First-principles data

parallel heterobilayer of MgCl2 on PtSe2 in the stacking midway between AbC AbC and AbC BcA, sites labeled bottom to top, uppercase for anions and lowercase for cations, strained to the same lattice parameter; HSE06-D3(BJ) on r2SCAN+rVV10 geometries (remark: not checked against measurements; sensitive to the layer spacing, which this method didn't relax); total energy referenced to the AbC AbC stacking order 18.05 meV per unit cell
a bilayer of ZrSSe (Se-Zr-S from the bottom) on HfSe2 midway between AbC AbC and AbC BcA stacking, sites lettered from the bottom, anions in capitals, strained to a common lattice; r2SCAN+rVV10 (remark: not checked against measurements); total energy referenced to the AbC AbC stacking order 26.70 meV per unit cell; vdW gap d_vdW (atomic plane to atomic plane) 3.269 Å; electrostatic potential offset between vacuum plateaus (top minus bottom) 45.5 mV
parallel bilayer of GeI2 in AbC CaB stacking, sites labeled bottom to top, uppercase for anions and lowercase for cations; DFT (LDA) (remark: not checked against measurements); total energy referenced to the AbC AbC stacking order 68.86 meV per unit cell; vdW gap d_vdW (atomic plane to atomic plane) 3.935 Å
a bilayer of BiTeBr (Br-Bi-Te from the bottom) on BiTeBr (Te-Bi-Br from the bottom) in AbC CaB stacking, sites lettered from the bottom, anions in capitals; HSE06-D3(BJ) on r2SCAN+rVV10 geometries (remark: not checked against measurements; sensitive to the layer spacing, which this method didn't relax); total energy referenced to the AbC AbC stacking order 112.74 meV per unit cell